Pd<sub>4</sub>Nb<sub>4</sub>Si<sub>3</sub>Ge (Pm, monoclinic), uniaxial strain ∥ [010]: -1.2% | r²SCAN | a 6.526 Å | b-axis length 3.716 Å | c-axis length 7.539 Å | ρ 8.665 g/cm³ | mean NN distance 2.510 Å | shortest Pd–X distance (X in the first shell) 2.383 Å
CoCuAs (P4/nmm) | r2SCAN+SOC | net magnetic moment μ 0.21 μ_B/atom
U2Nb (I4/mmm) | PBEsol | electronic DOS in a window of about ±0.2 eV centered on the Fermi energy 2.265 states/eV per atom | mean Fermi velocity ⟨v<sub>F</sub>⟩ 2.119 10⁵ m/s
Zn<sub>2</sub>Sn<sub>4</sub>Se<sub>5</sub>Te (P3m1, trigonal) | PET-OMat-S (machine-learned potential) (remark: without LO-TO splitting) | top zone-centre optical mode 227 cm⁻¹
Ga<sub>4</sub>Li<sub>3</sub>RbH<sub>4</sub> (Pm, monoclinic) | PET-OMAD-S (machine-learned potential) | E<sub>f</sub> -0.19 eV/atom
γ-nitrogen, at p = 1 GPa | HSE06+D3 (remark: doubtful: two programs disagree under rVV10) | a 3.774 Å | shortest N–X distance (X in the first shell) 1.101 Å | d<sub>max</sub> from N to its first coordination shell 1.101 Å | relative volume change -13.98 %
PtCaO<sub>3</sub> (P6<sub>3</sub>mc, hexagonal) | PBEsol | average electron effective mass 3.39 mₑ
ZrSnSe4, sheet, +0.5% biaxial strain in its plane | r²SCAN | work function 6.22 eV
Fe<sub>2</sub>NpSi<sub>2</sub> (I4/mmm, tetragonal), (001) plane strained biaxially by +3% | LDA | electronic DOS in a window of about ±0.2 eV centered on the Fermi energy 2.327 states/eV per atom | DOS spin polarization near E<sub>F</sub> 73.64 % | largest local magnetic moment (spin contribution) 3.132 μB
Al<sub>2</sub>HfF<sub>8</sub> (C2/m, monoclinic), (010) plane strained biaxially by -1% | PBEsol | atomic volume 13.4 Å³ per atom
SnCuNi<sub>2</sub> (Fm-3m, cubic), shear strain of +1.5% between the [110] and [001] directions | PBEsol | electronic DOS in a window of about ±0.2 eV centered on the Fermi energy 0.538 states/eV per atom | mean Fermi velocity ⟨v<sub>F</sub>⟩ 6.208 10⁵ m/s | energy relative to the unstrained structure 0.884 meV atom⁻¹ | shear stress component 1.483 GPa
InFe<sub>4</sub>Ti (F-43m, cubic), (111) in-plane biaxial strain of +2.4%, no out-of-plane cell relaxation | LDA (remark: doubtful) | net magnetic moment μ 0.96 μ_B/atom
GeSc<sub>2</sub>Se<sub>2</sub>Te<sub>2</sub> (R-3m, rhombohedral) | LDA | E<sub>f</sub> -0.56 eV/atom
HfMgTi₂P₂ (I4mm) | r²SCAN (remark: doubtful: the average over energy may be far from the value at the Fermi level itself, and can even change the other way) | electronic DOS in a window of about ±0.2 eV centered on the Fermi energy 0.841 states/eV per atom
Ti<sub>4</sub>O<sub>5</sub> (I4/m, tetragonal), (001) plane strained biaxially by +1% | PBEsol | atomic volume 10.0 Å³ per atom
CuGe<sub>4</sub>Se<sub>3</sub>Te<sub>2</sub> (I4mm, tetragonal), at p = 3 GPa | r²SCAN | relative volume change -5.510 %
CuIn<sub>4</sub>O<sub>7</sub> (C2/m, monoclinic), at p = 4 GPa | HSE06 | atomic volume 13.1 Å³ per atom
Ni<sub>2</sub>MnCo<sub>7</sub> (P3m1, trigonal) | r²SCAN | electronic DOS in a window of about ±0.2 eV centered on the Fermi energy 0.684 states/eV per atom | DOS spin polarization near E<sub>F</sub> -60.53 % | largest local magnetic moment (spin contribution) 3.437 μB
C<sub>12</sub>H<sub>14</sub>N<sub>4</sub>O<sub>6</sub>Zn (P-1, triclinic), at p = 2 GPa | r2SCAN+D4 (remark: doubtful) | reciprocal of the direction-averaged inverse hole effective mass 2.418 mₑ
CrMo<sub>2</sub>N (P6<sub>3</sub>/mmc, hexagonal) | PET-OMat-S (machine-learned potential) | E<sub>f</sub> 0.11 eV/atom
cubic CaSiO3 perovskite (Pm-3m), -4.5% uniaxial strain along [001], other dimensions held | HSE06 | calculated direct band gap 7.676 eV | reciprocal of the direction-averaged inverse hole effective mass 0.848 mₑ | energy relative to the unstrained structure 26.92 meV atom⁻¹ | uniaxial stress σ (positive in tension) -22.14 GPa
chromium trihydride (CrH<sub>3</sub>) (Pm-3m, cubic) | r2SCAN-L | net magnetic moment μ 0.61 μ_B/atom
Pb<sub>8</sub>S<sub>5</sub>SeTe<sub>2</sub> (P2/m, monoclinic), uniaxial strain ∥ [001]: +4.5% | PBEsol | energy relative to the unstrained structure 8.383 meV atom⁻¹ | uniaxial stress σ (positive in tension) 2.307 GPa
Cu<sub>4</sub>W (R-3m, rhombohedral) | PBEsol | E<sub>f</sub> 0.21 eV/atom